First-principles data

[rev-vdW-DF2//r²SCAN+rVV10] HfCp(NMe2)3 adsorbed on Si(110), with one H on each top Si atom, coverage 0.80 per nm², intact (remark: not checked against measurements): E_slab+ads − E_slab − E_ads,free = -0.59 eV
[DFT-r2SCAN] amorphous oxide with a metal composition of In:Ga:Zn = 4:1:1, O atom (bonded to 2 In and 2 Zn; 2.99 Å from the defect) at interstitial H (charge -1; as H on metal; nearest metals In at 1.8 Å, In at 2.1 Å, Zn at 2.2 Å, Zn at 2.8 Å and Ga at 3.0 Å) (remark: not checked against measurements; a learned potential made the glass; the structure isn't a minimum in HSE06; usually not the lowest form at this charge; without the cell's charged background, about 0.2 eV higher per unit of positive charge; with the core hole its sign may differ): O 1s binding energy shift in the initial-state approximation, relative to the O mean in the pristine film = -0.01 eV, initial-state O 1s core-level binding energy shift relative to the same atom in the defect-free structure = -0.13 eV
[HSE06-D3(BJ)//r²SCAN+rVV10] clean (0001) face of beta-Si3N4, etch step *Si + *NH2 + HCl(g) → *Si-Cl + NH3(g) (HCl turning NH2 into NH3; once the site has reacted with 2 HCl), 1.50 nm² cell (remark: not checked against measurements; the surface is metastable, as it has a lower form): E_act (adsorbed reactants → TS) = 0.56 eV, barrier height relative to the separated reactants = -0.20 eV, reverse barrier height measured from the adsorbed product state = 2.16 eV, largest forward energy span between any two states of the reaction profile, including desorption = 2.29 eV
[r²SCAN+rVV10//rev-vdW-DF2] an adlayer of iPr-dad on Co/Si-terminated CoSi(100), 1.56 nm² cell, iPr-dad: 1,4-diisopropyl-1,4-diazabutadiene (remark: not checked against measurements; the slab's lower magnetic state isn't used): mean adsorption energy (per adsorbate, negative for favorable adsorption) at a surface density of 1.3 nm⁻² = -3.13 eV, mean adsorption energy (per adsorbate, negative for favorable adsorption) at a surface density of 1.9 nm⁻² = -2.65 eV
[HISS] wurtzite GaN (P63mc, hexagonal), Nb-on-Ga substitution, net spin 0 μB at charge +2 and 1 μB at charge +1 (remark: such values missed their lab check): vertical emission energy for recombination of a conduction band electron with the defect in charge state +2 = 0.77 eV, vertical photoionization energy for electron emission from charge state +1 = 2.25 eV, vertical transition energy for radiative hole capture, initial charge state +1 = 1.80 eV, vertical photoionization energy for hole emission from charge state +2 = 3.29 eV
[scalar-relativistic r²SCAN] lithium–thallium neutral-atom pair in isolation, lowest electronic state found: highest occupied molecular orbital (HOMO) energy at r = 1.5 Å = -3.78 eV, highest occupied molecular orbital (HOMO) energy at r = 1.6 Å = -3.68 eV, highest occupied molecular orbital (HOMO) energy at r = 1.8 Å = -3.51 eV, highest occupied molecular orbital (HOMO) energy at r = 2 Å = -3.44 eV, highest occupied molecular orbital (HOMO) energy at r = 2.2 Å = -3.22 eV, highest occupied molecular orbital (HOMO) energy at r = 2.4 Å = -3.06 eV
[HSE06 on r²SCAN geometries] InGaZnO4 (amorphous, low density, 4.75 g/cm³), O atom (bonded to 1 In and 2 Zn; 3.49 Å from the defect) at interstitial H (charge -1; as a hydroxyl; nearest metals Ga at 2.4 Å, In at 2.5 Å, In at 2.6 Å, In at 2.8 Å and Ga at 3.0 Å) (remark: such values missed their lab check; a learned potential made the glass; it may ionize in a larger cell; metals trap two of the electrons, and in HSE06 such forms are almost never as stable as charge +1): nuclear quadrupole coupling constant C_Q of ¹⁷O = 5.88 MHz
[HSE06-D3(BJ)//r²SCAN+rVV10] a-Al2O3 (7.2 OH/nm²), MoO2Cl2 adsorbed on a full inhibitor layer of (diethylamino)trimethylsilane (bound by SiMe3(NEt2) + H* → SiC3H9* + C4H11N; 2.7 per nm²), 1.11 nm² cell (remark: not checked against measurements; one patch of a glass that a learned potential made; the slab has a lower form): molecular adsorption energy, E(surface + molecule) − E(surface) − E(molecule) = -0.67 eV
[ωB97M-V//r²SCAN+rVV10] hexafluoroacetylacetone (enol) adsorbed on α-cristobalite SiO2(101) with 2.4 OSiMe3 and 2.4 OH per nm², coverage 0.61 per nm², reacted: C6H5O2F6 (with CH3 from the surface, on Si), 1 O-H bond opened and 1 O-H bond formed (remark: not checked against measurements; one of several forms of this termination; other products may be lower): reactive adsorption energy relative to the gas-phase molecule (negative = exothermic) = -2.00 eV
[scalar-relativistic r²SCAN] calcium–zinc neutral-atom pair in isolation, lowest electronic state found, positive if the Zn end is positive: permanent dipole moment (PDM) at R = 0.2 Å = 0.84 D, permanent dipole moment (PDM) at R = 0.25 Å = 0.85 D, permanent dipole moment (PDM) at R = 0.3 Å = -0.06 D, permanent dipole moment (PDM) at R = 0.35 Å = -1.84 D, permanent dipole moment (PDM) at R = 0.4 Å = -4.15 D, permanent dipole moment (PDM) at R = 0.45 Å = -5.99 D
[harmonic transition-state theory on optB88-vdW//rev-vdW-DF2] elementary step N(CH3)2* + O* → CH3NCH2* + OH* on Cu(111) (remark: the same calculation in rev-vdW-DF2 missed its lab check on barriers): log₁₀(k_1/s⁻¹), forward step, per site with θ = 1 for each adsorbed reactant, T = 200 °C = 6.2, log₁₀(k_1/s⁻¹), forward step, per site with θ = 1 for each adsorbed reactant, T = 300 °C = 7.5, log₁₀(k_1/s⁻¹), forward step, per site with θ = 1 for each adsorbed reactant, T = 400 °C = 8.4, log10 of the reverse rate constant in s⁻¹ at 300 °C, per site at unit coverages = 2.7
[LAK] interstitial H in a stack of orthorhombic Hf0.5Zr0.5O2 between W(001) electrodes, 1.5 Å from the electrode's outer plane at interface 2, 7.5×10¹³ per cm² (remark: one site in one model): Bader charge transfer from defect to electrode, in electrons gained by the electrode = -0.44, Bader charge of the H atom = -0.63 e
[ωB97M-V/SMD//B3LYP-D4 with no outer waters] [CuF3(OH)]²⁻ in aqueous solution, square planar, doublet: Cu IAO atomic charge = 1.44 e, average net charge per F ligand from IAO population analysis = -0.87 e, IAO fragment charge of the hydroxido ligand = -0.83 e, maximum hydrogen IAO charge = 0.358 e, integrated spin density on Cu = 0.74
[optB88-vdW//rev-vdW-DF2] CH3NHCHCH2 on Ru(0001) (remark: the same calculation in rev-vdW-DF2 missed its lab check on binding energies): Gibbs adsorption energy within the harmonic approximation at 200 °C and 10 Pa = -0.58 eV, Gibbs adsorption energy within the harmonic approximation at 300 °C and 10 Pa = -0.28 eV, Gibbs adsorption energy within the harmonic approximation at 400 °C and 10 Pa = 0.01 eV
[transition-state theory on rev-vdW-DF2//r²SCAN+rVV10] TiN(111) terminated by a full O overlayer where the next N plane would sit, with one H per three O, ethanol adsorbed, 0.93 nm² cell, gas at 10 Pa (remark: not checked against measurements): log₁₀ of the equilibrium fractional surface coverage of the undissociated molecule at 250 °C, reactions excluded = -5.9
[HSE06-D3(BJ)//r²SCAN+rVV10] amorphous TiO2 with 4.1 OH per nm², reaction O-H* + MoO2Cl2 → O-MoO2Cl* + HCl at a full inhibitor layer of trimethoxy(propyl)silane (bound by Si(nPr)(OMe)3 + H* → SiC5H13O2* + CH4O; 2.0 per nm²), 1.46 nm² cell (remark: not checked against measurements; from a constrained structure, not a true saddle; one patch of a glass that a learned potential made; the products lie above the transition state): TS energy relative to separated reactants = -0.91 eV, E_TS(inhibited) − E_TS(uninhibited), each at its best site = 0.16 eV
[DFT-r2SCAN] Mg1 O1 (Fm-3m, cubic), Tc-on-Mg substitution, in its lowest form at each charge (remark: not checked against measurements): (2+/+) defect level above the top of the valence band = 2.34 eV, shift per unit pressure of the (+2/+1) defect level measured from the valence band edge, E_T − E_V = -15 meV/GPa, pressure coefficient of the depth of the (+2/+1) charge transition level below the conduction band edge = 76 meV/GPa
[r²SCAN+rVV10] chlorine-covered germanium (001) 2×1 surface, neutral C atom on Ge's site, 1.28 nm² cell (remark: this method missed its lab check): E_seg(9→6), negative = favourable = -0.03 eV
[ωB97M-V//ωB97X-D3(BJ)] gaseous HfH(NMe2), name: (dimethylamido)hydridohafnium (remark: the spin-orbit correction may lower a closed shell slightly too much): energy of the optimised cation relative to the vertically ionised molecule = -0.23 eV, energy change of the anion on relaxation from the neutral geometry = -0.06 eV
[DFT-PBEsol] coincidence interface of tetragonal MoSi2(110) with Si-terminated 3C-SiC(111), matched at 4:9 surface cells, rotated by 0.1°, SiC strained by -2% and -2.3% (remark: not checked against measurements; an idealized interface): work of separation for cleavage within the MoSi2, with its interfacial layer left attached = 4.42 J m-2
[B3LYP-D4/C-PCM] sixth intermediate in the aqueous cleavage of the Si-N bond of Si(NH2)2F-NHSiH3 (a cluster model of silicon nitride) by water (helped by H2PO4⁻), 3 further explicit waters, etchant at 1 mol/L, associative path; at this point: adduct: Si(central)–N(leaving) bond length = 1.792 angstrom
[r²SCAN+rVV10] isolated Cu adatom on Ta(110) with 25% Al in the top layer (remark: the added element's arrangement is assumed): minimum adatom–Ta distance at the TS of the lowest-barrier hop = 2.51 angstrom, height above the topmost atom of the clean surface at the saddle point of the lowest-barrier hop = 1.93 angstrom, net atomic charge from Bader analysis at the saddle of the easiest hop = -0.41 e, abs(m_s) of the adatom from Hirshfeld partitioning, saddle point of the lowest-barrier hop = 0.00 μ_B
[ωB97M-V/SMD//B3LYP-D4 with 12 explicit outer waters] dissociation of [Ba(HO2)(H2O)8]⁺ into [Ba(HO2)(OH)(H2O)5], 2 H2O and H⁺ in aqueous solution, ligand, in any protonation state: peroxide (remark: this method missed its lab check; the method's mean absolute error on like measurements is 1.6 log units): acidity constant pK_a at 25 °C = 19.9, standard Gibbs free energy change for the reaction at 25 °C = 113.4 kJ mol⁻¹
[r²SCAN ΔSCF on HSE06 geometries] amorphous La2O3 on amorphous HfO2, O atom (bonded to 1 Hf at 1.96 Å and 2 La at 2.42 to 2.44 Å; 1.5 Å into the amorphous La2O3 from the interface) in a stack (remark: atoms' shifts narrowly missed their lab check; one small model of the interface): ΔBE(O 1s) vs. the amorphous La2O3 interior mean = 0.36 eV